Calculated properties

| Compound | Case | Method | Remark | Result |
|---|---|---|---|---|
| otherwise H-covered Si(111) | reaction SiH3Cl(g) → SiH2Cl* + H* (dissociative adsorption) at two neighbouring top atoms (bare Si and bare Si), 1.15 nm² cell | HSE06-D3(BJ)//r²SCAN+rVV10 | not checked against measurements | pre-reaction adsorption energy, negative when bound -0.42 eV; energy of the product relative to the separated reactants -2.70 eV |
| α-cristobalite SiO2(101) with 4.9 single Si-OH groups per nm² | reaction O-H* + Si(nPr)(OMe)3 → O-Si(nPr)(OMe)2* + MeOH (first ligand exchange), 1.63 nm² supercell | rev-vdW-DF2//r²SCAN+rVV10 | not checked against measurements | pre-reaction adsorption energy, negative when bound -1.00 eV; overall reaction energy, from separated reactants to separated products -0.71 eV; best-site reaction energy including product desorption, from separated reactants to separated products (best of the sites found) -0.87 eV; energy of reaction from isolated reactants to adsorbed products, before any product desorbs -1.09 eV; desorption energy of the volatile product 0.38 eV |
| Si0.5Ge0.5(100)(2×1) with one Cl per dimer atom | etch step (*Ge)(*Si)SiCl2 + HCl(g) → (*Ge)SiCl3 + *SiH (HCl breaking the Si-Si back bond; once the site has reacted with 1 Cl2), 1.22 nm² supercell | HSE06-D3(BJ)//r²SCAN+rVV10 with a CCSD(T) cluster correction | not checked against measurements; includes the strain of a crowded layer; one random arrangement of the alloy | binding energy of the reactant on the surface before reaction (negative if bound) -0.17 eV; E(product) − E(separated reactants) -1.10 eV |